First-principles data

Q: What does r²SCAN on r²SCAN+rVV10 geometries give for a surface O atom (bonded to H and Al, and to W of the adsorbate; donating 2 H bonds to O; 0.7 Å above the adsorbate-free surface's top heavy atom) beside intact adsorbed WOCl4 on hydroxylated α-Al2O3(0001), with 15.3 bridging OH per nm² (coverage 0.73 per nm²) (remark: a bond of the surface opens)?
A: The ground-state QTAIM charge of O is -1.29 e and the atoms-in-molecules (AIM) charge on O with the core vacancy present and its charge counted is -0.86 e.

Task: estimate the r2SCAN meta-GGA result for the calcium–tin complex (Ca(Hf)–Sn(Hf)) in monoclinic hafnia (net charge -2 e).
Answer: net Bader charge of one oxygen atom located 0.8 Å from the centre of the defect -1.29 e, net Bader charge of one oxygen atom located 2.3 Å from the centre of the defect -1.30 e, net Bader charge of one oxygen atom located 2.4 Å from the centre of the defect -1.30 e, net Bader charge of one oxygen atom located 2.5 Å from the centre of the defect -1.34 e, net Bader charge of one hafnium atom located 2.8 Å from the centre of the defect 2.63 e and average Bader charge of 2 O atoms 3.1 Å from the defect center (lower-valued of 2 types at that distance) -1.31 e

Q: What does r2SCAN meta-GGA give for the nitrogen–titanium complex (N(O)–Ti(Zr)) in monoclinic zirconium dioxide in P2_1/c, #14 (-1 charge state, on the oxygen site with 4 zirconium neighbors between 2.15 and 2.27 Å)?
A: The net Bader charge of one oxygen atom located 4.7 Å from the centre of the defect is -1.30 e.

Q: What does r2SCAN meta-GGA give for the strontium–vacancy complex (Sr(La)–V(O)) in hexagonal lanthana (+1 charge state, on the oxygen site with 4 lanthanum neighbors between 2.37 and 2.45 Å)?
A: The net Bader charge of one oxygen atom located 4.8 Å from the centre of the defect is -1.37 e, the net Bader charge of one lanthanum atom located 5.0 Å from the centre of the defect is 2.08 e and the mean Bader charge per atom for 3 O atoms lying 5.7 Å from the defect center is -1.42 e.

Q: What does r²SCAN on r²SCAN+rVV10 geometries give for an O atom (in C10H10LaO3; bonded to 2 O) of the adsorbed product of the step O-La(C5H5)2* + O3 → O-La(C5H5)(C5H5O3)* (earlier: LaCp3 binds at O-H and loses Cp as CpH) on α-cristobalite SiO2(101) with 4.9 single silanols per nm² (coverage 0.61 per nm²) (remark: the product may have lower forms; less sure, as electrons probably drifted into a level that the hole pulls down)?
A: The atoms-in-molecules (AIM) charge on O with the core vacancy present and its charge counted is 0.01 e and the core-hole-induced increase in the adsorbate's Bader electron count (overestimates CT) is 0.11.

Q: What does r²SCAN on r²SCAN+rVV10 geometries give for a surface O atom (bonded to 2 Ta, and to Ti of the adsorbate; 3.2 Å below the adsorbate-free surface's top heavy atom) beside the adsorbed product of the step O-H* + O-Ti(NMe2)3* → (O)2Ti(NMe2)2* + HNMe2 (earlier: Ti(NMe2)4 binds at O-H and loses NMe2 as HNMe2) on a-Ta2O5 (4.7 OH/nm²) (surface coverage 0.79 nm⁻²) (remark: one small patch, and a learned potential made the glass; the surface is metastable, as it has a lower form; the product may have lower forms)?
A: The ground-state QTAIM charge of O is -1.21 e and the atoms-in-molecules (AIM) charge on O with the core vacancy present and its charge counted is -0.75 e.

Task: estimate the r²SCAN on r²SCAN+rVV10 geometries result for a surface O atom (bonded to 3 Zn; 2.7 Å below the adsorbate-free surface's top heavy atom) beside intact adsorbed aniline on fluorinated w-ZnO(10-10), 11.9 F nm⁻² (surface coverage 0.75 nm⁻²) (remark: the surface is metastable, as it has a lower form; a bond of the surface opens).
Answer: ground-state QTAIM charge of O -1.24 e and atoms-in-molecules (AIM) charge on O with the core vacancy present and its charge counted -0.77 e

Task: estimate the r2SCAN meta-GGA result for the phosphorus–hydrogen complex (P(Si)–H(i)) in tetragonal hafnium silicate in I4_1/amd, #141 (net charge -2 e).
Answer: net Bader charge of one oxygen atom located 1.4 Å from the centre of the defect -1.46 e, net Bader charge of one silicon atom located 1.9 Å from the centre of the defect 3.10 e, mean Bader charge per atom for 2 O atoms lying 2.0 Å from the defect center -1.46 e, net Bader charge of one oxygen atom located 2.3 Å from the centre of the defect -1.40 e, net Bader charge of one oxygen atom located 2.5 Å from the centre of the defect -1.41 e and net Bader charge of one oxygen atom located 2.7 Å from the centre of the defect -1.42 e

Q: What does r²SCAN on r²SCAN+rVV10 geometries give for a surface O atom (bonded to 4 Mg, and to C of the adsorbate; 0.5 Å above the adsorbate-free surface's top heavy atom) beside intact adsorbed hexafluoroacetylacetone (enol) on clean (100) surface of MgO (surface coverage 0.71 nm⁻²) (remark: at best metastable, as a reacted form is lower; a bond of the surface opens)?
A: The ground-state QTAIM charge of O is -1.37 e and the atoms-in-molecules (AIM) charge on O with the core vacancy present and its charge counted is -0.81 e.

Q: What does r2SCAN meta-GGA give for a platinum substitutional on gallium (Pt(Ga)) in beta-gallium(III) oxide in C2/m, #12 (charge -1, on the Ga site with 6 O at 1.94 to 2.07 Å, atom: O with 3 Ga at 1.88 to 2.08 Å and 1 Pt at 2.07 Å, 2.1 Å from the defect)?
A: The O Bader charge q (ground state) is -1.20 e and the change in O Bader charge relative to the perfect crystal is 0.11 e.

Q: What does r²SCAN on r²SCAN+rVV10 geometries give for an O atom (in OH; bonded to H, and to C of the surface) of reacted atomic O (turned into OH (with H from the slab, on C)) on diamond(100)-(2×1), with one H on each dimer atom (coverage 0.99 per nm²) (remark: other products may be lower)?
A: The ground-state QTAIM charge of O is -1.19 e, the atoms-in-molecules (AIM) charge on O with the core vacancy present and its charge counted is -0.73 e and the core-hole-induced increase in the adsorbate's Bader electron count (overestimates CT) is 0.31.

Task: estimate the r²SCAN on r²SCAN+rVV10 geometries result for an O atom (in C2H6GaO; bonded to H and Ga, and to Ga of the surface; donating an H bond to O) of the adsorbed product of the step O-GaEt2* + H2O → O-GaEt(OH)* + C2H6 (earlier: GaEt3 binds at O-H and loses Et as C2H6) on a-InGaZnO4 (6.9 OH/nm²) (surface coverage 0.86 nm⁻²) (remark: one small patch, and a learned potential made the glass; the surface is metastable, as it has a lower form; the product may have lower forms).
Answer: ground-state QTAIM charge of O -1.42 e, atoms-in-molecules (AIM) charge on O with the core vacancy present and its charge counted -0.88 e and core-hole-induced increase in the adsorbate's Bader electron count (overestimates CT) 0.26

Task: estimate the r²SCAN on r²SCAN+rVV10 geometries result for an O atom (bonded to 3 Al of the surface) of reacted H2O2 (split into H2O (on Al) and O (on Al)) on Al(111) (clean surface) (surface coverage 0.91 nm⁻²) (remark: other products may be lower).
Answer: ground-state QTAIM charge of O -1.77 e, atoms-in-molecules (AIM) charge on O with the core vacancy present and its charge counted -1.08 e and core-hole-induced increase in the adsorbate's Bader electron count (overestimates CT) 0.32

Task: estimate the r2SCAN meta-GGA result for the yttrium–yttrium complex (Y(Zr)–Y(Zr)) in ordered Hf0.5Zr0.5O2 in Pc, #7 (polar orthorhombic phase, Hf and Zr in alternate (001) planes, charge 0, atom: O with 1 Hf at 1.99 Å and 2 Y at 2.11 to 2.21 Å, 2.1 Å from the defect).
Answer: O Bader charge q (ground state) -1.35 e and change in O Bader charge relative to the perfect crystal -0.03 e

Task: estimate the r²SCAN on r²SCAN+rVV10 geometries result for an O atom (in HO2; bonded to O, and to 2 In of the surface) of the adsorbed product of the step OH* + H2O2 → OOH* + H2O on hydroxylated bixbyite In2O3(111), with 3.4 bridging OH per nm² (coverage 0.56 per nm²) (remark: the product may have lower forms).
Answer: ground-state QTAIM charge of O -0.62 e

Q: What does r2SCAN meta-GGA give for a bismuth substitutional on yttrium (Bi(Y)) in C-type yttria (net charge +2, on the yttrium lattice site with 6 Y–O bonds of 2.28 Å)?
A: The mean Bader charge per atom for 6 O atoms lying 2.1 Å from the defect center is -1.32 e, the mean Bader charge per atom for 6 Y atoms lying 3.6 Å from the defect center is 2.20 e and the mean Bader charge per atom for 3 Y atoms lying 4.0 Å from the defect center is 2.20 e.